{"formula": "amorphous SiO2 with 4.1 OH/nm²", "case": "butylamine adsorbed, cell footprint 1.45 nm²", "xc": "HSE06-D3(BJ)//r2SCAN+rVV10", "remark": "not checked against measurements; one patch of a glass that a learned potential made; the slab has a lower form", "molecular E_ads, negative for exothermic adsorption [eV]": -1.35}
{"formula": "bare Ru(0001)", "case": "tricarbonyl(1,3-cyclohexadiene)ruthenium adsorbed on a full inhibitor layer of (dimethylamino)trimethylsilane (bound by SiMe3(NMe2) → SiC5H14N* + ½ H2; 1.9 per nm²), 1.57 nm² cell", "xc": "rev-vdW-DF2//r2SCAN+rVV10", "remark": "not checked against measurements; it binds more strongly between the inhibitors", "molecular E_ads, negative for exothermic adsorption [eV]": -0.37}
{"formula": "a-Si3N4 with an areal density of 4.3 per nm² for NH2 and 4.3 per nm² for NH", "case": "HfCl4 adsorbed on a full inhibitor layer of 1,2-ethanedithiol (bound by ethanedithiol + NH2* → C2H5S2* + NH3; 3.4 per nm²), cell footprint 1.16 nm²", "xc": "optB88-vdW//r2SCAN+rVV10", "remark": "not checked against measurements; one patch of a glass that a learned potential made; the reference layer relaxed to a lower form; the slab has a lower form", "molecular E_ads, negative for exothermic adsorption [eV]": -1.26}
{"formula": "pristine TiN(100)", "case": "TiCl4 adsorbed on a full inhibitor layer of bis(dimethylamino)dimethylsilane (bound by SiMe2(NMe2)2 → SiC4H12N* + C2H6N*; 1.1 per nm²), cell footprint 1.78 nm²", "xc": "optB88-vdW//r2SCAN+rVV10", "remark": "not checked against measurements", "molecular E_ads, negative for exothermic adsorption [eV]": -2.69}